Computed values

Q: What does DD-r2SCAN give for a nitrogen interstitial (Nᵢ) in β-trisilicon tetranitride (overall spin moment 1 μB when the defect charge is 0, 0 μB when it is -1, metastable arrangement when it is 0) (remark: such values missed their lab check)?
A: The vertical emission energy if radiative (electron capture at charge 0) is 2.79 eV, the vertical photoionization energy (electron release from charge -1) is 6.08 eV, the vertical emission energy if radiative (hole capture at charge -1) is 0.87 eV and the vertical photoionization energy (hole release from charge 0) is 4.16 eV.

Task: estimate the B2GP-PLYP-D3(BJ)//ωB97X-D3(BJ) result for the gas-phase dissociation PhNMe2 → C7H8N (SMILES C[N]c1ccccc1) + CH3 (parent molecule: N,N-dimethylaniline) (remark: not checked against measurements; spin-contaminated).
Answer: bond dissociation energy at 0 K 3.06 eV

Q: What does optB88-vdW//rev-vdW-DF2 give for the dissociation of adsorbed CH₃NC(CH₃)NCH₂ into adsorbed CH₃NC(CH₃)NCH and H on Ru(101̄1) (remark: the same calculation in rev-vdW-DF2 missed its lab check)?
A: The activation barrier from the adsorbed reactant is 0.27 eV and the energy of the transition state relative to the gas-phase reactant is -3.41 eV.

Q: What does ωB97M-V//ωB97X-D3(BJ) give for the gas-phase DEA reaction e⁻ + LuI → Lu + I⁻ (remark: not checked against measurements; an atom's spin-orbit lowering may be too small)?
A: The thermochemical threshold energy at 0 K is 1.01 eV.